PET-MAD-S 1.6 (machine-learned potential) predicts that Sc2AlIn3Te8 (C2/m) has a formation energy of -0.78 eV atom⁻¹.
SevenNet-l3i5 (machine-learned potential) gives MgZnGe3O8 (Cm) a formation energy of -1.78 eV atom⁻¹.
MACE-MPA-0 (machine-learned potential) gives Al5La3O14Sn (P321) a formation energy of -3.19 eV atom⁻¹.
N12 gives LaRhSr2 (R3m) (remark: doubtful: it includes the strain energy of another functional's geometry) a formation energy of -0.18 eV atom⁻¹.
hybrid DFT (HSE06) gives Mo11Ti (Cmmm) (remark: doubtful: it includes the strain energy of another functional's geometry) a formation energy of -0.06 eV atom⁻¹.
MACE-MPA-0 (machine-learned potential) gives CdS2Zn (I-42d) a formation energy of -0.72 eV atom⁻¹.
DFT-PBEsol gives PtRhTiZn (I-4m2) a formation energy of -0.82 eV atom⁻¹.
SCAN gives Hg5SeTe4 (I-4) (remark: doubtful: it includes the strain energy of another functional's geometry) a formation energy of -0.17 eV atom⁻¹.